Compound  Space group  System  Functional  Remark  Result
Pb₇Bi₂ intermetallic  P3̄1m  -1.6% biaxial strain in the (0001) plane  DFT (LDA)  -  volume 28.6 Å3/atom
β-KrF2  P42/mnm  -  rVV10  without LO-TO splitting  top zone-centre optical mode 494 cm-1
L12 Pt3Sn  Pm-3m  +5.4% shear strain between [110] and [001]  DFT (LDA)  -  density of states within about 0.2 eV of the Fermi energy 0.308 states/eV per atom; avg. Fermi velocity v_F 3.081 10⁵ m/s; energy relative to the unstrained structure 11.59 meV per atom; σ_shear 4.467 GPa
WNi2Si3  Pmc21  -1.5% biaxial strain in the (100) plane  PET-OMAD-S (machine-learned potential)  -  energy relative to the unstrained structure 4.112 meV per atom; mean in-plane normal stress in the tension-positive convention -3.487 GPa